Computed values

1. rhombohedral Sr₃BiO₆ [R-3, rhombohedral], uniaxial [0001] strain of +0.5%: MACE-MPA-0 (machine-learned potential) volume 17.3 Å³/atom
2. orthorhombic Pd₆CoAl₂ [Fmmm, orthorhombic]: OFR2 calculated band gap 0.00 eV
3. tetragonal TaIr₃ [I4/mmm, tetragonal]: PBEsol elastic constant C33 575.2 GPa, elastic constant C44 255.3 GPa, Poisson's ratio (Hill average) 0.248, longitudinal speed of sound in a polycrystal 5.449 km/s, transverse speed of sound in a polycrystal 3.155 km/s, elastic Debye temperature 425.7 K
4. rhombohedral CdHfO₃ [R-3, rhombohedral], in the unit cell of CaHfO₃: LDA (remark: doubtful) hole mass (harmonic mean over directions) 1.240 m_e
5. triclinic C₂₈H₂₆N₄S₄ [P-1, triclinic], under 1.5 GPa: r2SCAN+D3(BJ) calculated smallest direct gap 0.870 eV
6. NaHSe [P21/m], +2.25% shear strain between [001] and [010]: optB86b-vdW mean electron mass 0.27 m_e
7. orthorhombic ordered MgSe₀.₁₂₅Te₀.₈₇₅ [Pmm2, orthorhombic]: PBEsol volume 32.4 Å³/atom
8. GaAl4P2As3 [R3m]: PBEsol+D3 (remark: doubtful: it includes the strain energy of another functional's geometry) energy of formation -0.46 eV/atom